First-principles data

Formula	Symmetry	System	Theory	Order–disorder transition temperature from an MLIP-based cluster expansion [K]	T for full site disorder (MLIP-based CE) [K]	Proportion of antisites at 1000 K predicted by a cluster expansion of machine learning interatomic potential energies [%]	Chemical ordering energy from a cluster expansion fitted to a machine-learning potential [meV/atom]
PtAcSi	No. 109	pair: Pt Si	PET-MAD, in a cluster expansion on structures that the potential relaxed and DFT didn't	1730	1790	0.1	113